Calculated properties

| Formula | System | Functional | Remark | Result |
|---|---|---|---|---|
| F-covered α-cristobalite SiO2(101), 4.9 F per nm² | ligand transfer F* + ZrCl4 → Cl* + ZrFCl3, which hands Cl to a top Si atom (originally bonded to 3 O and 1 F), 1.63 nm² cell | rev-vdW-DF2//r2SCAN+rVV10 | not checked against measurements | adsorption energy of the unreacted molecule (negative = exothermic) -0.33 eV; E_rxn, isolated reactants to isolated products 0.27 eV; reaction energy before product desorption, relative to the separated reactants -0.08 eV; reaction energy of the product desorption step 0.35 eV |
| Ge(100)-(2×1):H with one H on each dimer atom | etch step (*Ge)2GeBr2 + Br(g) → (*Ge)GeBr3 + *Ge• (Br• breaking the Ge-Ge back bond; once the site has reacted with 1 HBr), 1.28 nm² cell | HSE06-D3(BJ)//r2SCAN+rVV10 | not checked against measurements; its electronic state is in doubt; the radical is already chemically bound; without the halogen atom's spin-orbit coupling | adsorption energy of the unreacted molecule (negative = exothermic) -0.92 eV |
| H-terminated Si(100)-(2×1) with one H per dimer atom | reaction Si-H* + InCp → Si-In* + CpH (ligand exchange on a hydrogen-ended surface), 1.18 nm² cell | HSE06-D3(BJ)//r2SCAN+rVV10 with a ωB97M-V cluster correction | not checked against measurements | energy of adsorption of the unreacted species (exothermic taken as negative) -0.39 eV; E(separated products) − E(separated reactants) 0.71 eV; ΔE (separated reactants → adsorbed products, before desorption) 0.19 eV; energy cost of releasing the product molecule from the surface into the gas phase 0.52 eV |
| 4H-SiC(000-1) with a monolayer of H (one on each outermost C atom) | etch step H(g) → H (on the site's own C), with the surface's Si-C (the named bond) parted, which frees CH4 (the first reaction of H• near the C-Si back bond of (*Si)CH3; once the site has reacted with 2 H2), 0.98 nm² cell | HSE06-D3(BJ)//r2SCAN+rVV10 | not checked against measurements; on the hexagonally stacked one of this polytype's two terraces | adsorption energy of the pre-reaction complex (negative if exothermic) -0.04 eV; energy of reaction (infinitely separated reactants to product) -2.69 eV |
| clean GaN(10-10) surface | reaction B(C2H5)3(g) → B(C2H5)2* + C2H5* (dissociative adsorption; B(C2H5)2 goes to the N atom and C2H5 to the Ga atom) at two top atoms that face each other across a trough (bare Ga and bare N), 1.32 nm² cell | ωB97M-V//r2SCAN+rVV10 | not checked against measurements | precursor-state adsorption energy before reaction (negative = bound) -1.68 eV; E_rxn (product vs. separated reactants) -2.03 eV |
| β-Si3N4(0001) with 6.0 NH2 and 6.0 NH per nm² | reaction N-SiH2(NHtBu)* + NH2 → N-SiH2(NH2)* + NHtBu (ligand's substitution by a radical; following N-H* + SiH2(NHtBu)2 → N-SiH2(NHtBu)* + tBuNH2; the grafted Si is bonded to one NH of the surface), 1.50 nm² cell | HSE06-D3(BJ)//r2SCAN+rVV10 | not checked against measurements; the surface has already gained unpaired spins | precursor-state adsorption energy before reaction (negative = bound) -0.27 eV |
| amorphous ZrF4 | ligand transfer F* + SiCl2(CH3)2 → Cl* + SiFCl(CH3)2, which hands Cl to a top Zr atom (originally bonded to 6 F), 1.39 nm² cell | RPBE//r2SCAN+rVV10 | not checked against measurements; one site of one small amorphous model | adsorption energy of the unreacted molecule (negative = exothermic) 0.48 eV; E_rxn, isolated reactants to isolated products -0.06 eV; reaction energy before product desorption, relative to the separated reactants 0.36 eV; reaction energy of the product desorption step -0.42 eV |
| otherwise H-covered AlN(0001) surface | reaction B(C2H5)3(g) + NH2* → NH(B(C2H5)2)* + C2H6(g) (exchange with a surface group; the two bonds swap partners) at a surface Al atom, H on three top atoms in four, a neighbouring Al bears H, 1.00 nm² cell | rev-vdW-DF2//r2SCAN+rVV10 | not checked against measurements; includes a rearrangement of the surface; the surface rearranged as it relaxed | energy of adsorption of the unreacted species (exothermic taken as negative) -0.79 eV |
| (-111) surface of monoclinic HfO2, hydroxylated with 2.3 terminal and 2.3 bridging OH per nm² | reaction O-H* + Ge2H6 → O-GeH3* + GeH4 (first ligand exchange; GeH3 = germyl), 1.31 nm² cell | HSE06-D3(BJ)//r2SCAN+rVV10 | not checked against measurements | energy of adsorption of the unreacted species (exothermic taken as negative) -0.87 eV; E(separated products) − E(separated reactants) -0.13 eV; ΔE (separated reactants → adsorbed products, before desorption) -0.62 eV; energy cost of releasing the product molecule from the surface into the gas phase 0.49 eV |
| Si0.5Ge0.5(100)-(2×1), with one H on each dimer atom | etch step (*Ge)(*Si)GeF2 + HF(g) → (*Si)GeF3 + *GeH (HF breaking the Ge-Ge back bond; once the site has reacted with 1 HF), at the Ge that starts bonded to F at 1.75, F at 1.77, Si at 2.39 and Ge at 2.43 Å, whose 2.43 Å bond breaks, 1.22 nm² cell | rev-vdW-DF2//r2SCAN+rVV10 | not checked against measurements; one random arrangement of the alloy | adsorption energy of the pre-reaction complex (negative if exothermic) -0.43 eV; energy of reaction (infinitely separated reactants to product) 0.07 eV |
| hydroxylated α-Al2O3(0001), with 15.3 bridging OH per nm² | reaction O-H* + BF3 → O-BF2* + HF (first ligand exchange), 1.37 nm² cell | r2SCAN+rVV10 | not checked against measurements | energy of adsorption of the unreacted species (exothermic taken as negative) -1.56 eV; E(separated products) − E(separated reactants) -0.17 eV; ΔE (separated reactants → adsorbed products, before desorption) -0.96 eV; energy cost of releasing the product molecule from the surface into the gas phase 0.79 eV |
| hydroxylated rutile SnO2(110) with 4.7 on-top OH and 4.7 bridging OH per square nanometre | reaction O-SnMe3* + H2O → O-SnMe2(OH)* + CH4 (co-reactant's ligand exchange; following O-H* + SnMe4 → O-SnMe3* + CH4; the grafted Sn is bonded to one O of the surface), 1.29 nm² cell | r2SCAN+rVV10 | not checked against measurements; sensitive to the slab's thickness | precursor-state adsorption energy before reaction (negative = bound) -0.74 eV |
| amorphous AlOF | ligand transfer F* + Ga(CH3)3 → CH3* + GaF(CH3)2, which hands CH3 to a top Al atom (originally bonded to 4 F and 2 O), 1.39 nm² cell | HSE06-D3(BJ)//r2SCAN+rVV10 | not checked against measurements; one site of one small amorphous model; the starting site has a lower form | adsorption energy of the unreacted molecule (negative = exothermic) -0.94 eV; reaction energy before product desorption, relative to the separated reactants -0.22 eV |